Ba₂₄Zr₅ReO₃₆ (P-3) by r2SCAN meta-GGA (remark: the magnetic order is undecided) -> total magnetic moment per atom 0.05 μB/atom
Zn₂BeO₃ (Cc) by DD-r²SCANH with spin-orbit coupling -> calculated band gap Eg 4.95 eV
Ti₃GaC (Cmcm), Bᵢ defect by r2SCAN meta-GGA -> binding energy of an extra boron atom to the host lattice -1.02 eV, change in cell volume induced by one extra boron atom 8.5 Å3, change in total magnetization of the cell upon insertion of one B atom 0.00 μ_B
Bi₃In₅Se₁₂ (Ia-3d) by HSEsol -> calculated direct gap Eg^dir 1.92 eV, calculated Eg^SOC 1.44 eV, density 6.54 g/cm^3, energy relative to the most stable decomposition products 86 meV/atom
tantalum triselenide (P2₁/m) by r²SCAN+rVV10 -> ΔEf -0.76 eV/atom
NaLi3Nb8O22 (P1), (01-1) surface by r2SCAN meta-GGA -> E_surf 0.80 J/m²
Yb₄Ni₂C₅ (Pmm2) by r2SCAN meta-GGA -> ΔEf -0.29 eV/atom
SrSc₂O (R-3m) by r2SCAN meta-GGA -> ΔEf -1.27 eV/atom
Sb(BF4)F4 (P21/c), neutral B vacancy, B-rich by r²SCAN+rVV10 -> ΔEf 12.43 eV
antimonselite (antimony selenide) by DD-RSH-CAM with spin-orbit coupling -> calculated DD-RSH-CAM direct–fundamental gap difference Eg,dir − Eg 0.02 eV
chalcopyrite CuAlS2 (I-42d) by r²SCAN+rVV10 -> total magnetic moment per atom 0.00 μB/atom
PtGe₁₅Te₈Se₈ (P1), (-311)-oriented surface by r2SCAN meta-GGA (remark: may be polar) -> E_surf 0.26 J/m²
Ag₂CdSiTe₃Se (Cm) by HSE06+D3 -> total magnetic moment per atom 0.00 μB/atom
3R-AgScO₂, (01-12)-oriented surface by the study of adsorption in HSE06+D4 (starting from r²SCAN's structures) -> H adsorption energy (HSE06+D4) 0.372 eV
calcium carbonate (P-1) by HSE06 hybrid DFT -> calculated direct gap Eg^dir 7.04 eV
V₄Ga₂N (I4₁/amd) by r²SCAN+rVV10 -> incompressibility 162 GPa